{"formula": "the gas-phase oxidative addition Ru(dmbd)(CO)2 + H2O → RuH(dmbd)(OH)(CO)2", "case": "dmbd: 2,3-dimethylbutadiene", "xc": "PW6B95-D3(BJ)//ωB97X-D3(BJ)", "remark": "the same calculation in ωB97M-V missed its lab check on activation energies; part of the path wasn't followed, so the barrier may be higher", "ΔH‡(298 K) relative to separated reactants on the singlet surface [kJ/mol]": 101.5}
{"formula": "the gas-phase reaction TiMe4 + H2O → TiMe3(OH) + CH4", "xc": "PBE0-D3(BJ)", "remark": "not checked against measurements; the barrier from the reactants' complex may be much higher", "enthalpy of activation at 298 K (one step, relative to separated reactants) [kJ/mol]": 5.0, "S(TS) − ΣS(separated reactants) at 298 K and 1 bar, one step [J/(mol K)]": -154}
{"formula": "gas-phase conversion of MoCl5 to Mo(SiH3)Cl4 via silylation by SiH4 with release of HCl", "xc": "CCSD(T)//ωB97X-D3(BJ) (ωB97X-V for some structures)", "remark": "not checked against measurements; its basis overbinds saddles with such heavy atoms, so the barrier is probably too low", "activation enthalpy ΔH‡ at 298 K for the doublet pathway from isolated reactants [kJ/mol]": 76.9}
{"formula": "the gas-phase reaction SnCl4 + NH3 → SnCl3(NH2) + HCl", "xc": "CCSD(T)//PBE0-D3(BJ)", "remark": "not checked against measurements; the saddle lies below the separated products; the barrier from the reactants' complex may be much higher", "enthalpy of activation at 298 K (one step, relative to separated reactants) [kJ/mol]": 62.3}
{"formula": "the gas-phase reaction ZnH(NiPr2) → ZnH2 + iPrN=CMe2", "xc": "r2SCAN-D4//PBE0-D3(BJ)", "remark": "not checked against measurements", "enthalpy of activation at 298 K (one step) [kJ/mol]": 144.9}
{"formula": "gas-phase reaction AlCp3 + H2O → AlCp2(OH) + CpH", "xc": "ωB97M(2)//PBE0-D3(BJ)", "remark": "not checked against measurements; the reactants first form a complex; the barrier from the reactants' complex may be much higher", "enthalpy of activation at 298 K (one step, relative to separated reactants) [kJ/mol]": -29.0}
{"formula": "the gas-phase reaction Ti(OtBu)4 + H2 → TiH(OtBu)3 + tBuOH", "xc": "ωB97M-V//PBE0-D3(BJ)", "remark": "not checked against measurements", "enthalpy of activation at 298 K (one step, relative to separated reactants) [kJ/mol]": 150.3, "one-step Gibbs free energy barrier at 298 K and 1 bar relative to the separated reactants [kJ/mol]": 189, "one-step Gibbs free energy barrier at 500 K and 1 bar relative to the separated reactants [kJ/mol]": 216, "one-step Gibbs free energy barrier at 700 K and 1 bar relative to the separated reactants [kJ/mol]": 242}
{"formula": "the gas-phase oxidative addition IrCl(CO)2 + H2O → IrH(OH)Cl(CO)2", "xc": "PW6B95-D3(BJ)//ωB97X-D3(BJ)", "remark": "the same calculation in ωB97M-V missed its lab check on activation energies", "ΔH‡(298 K) relative to separated reactants on the singlet surface [kJ/mol]": 37.4}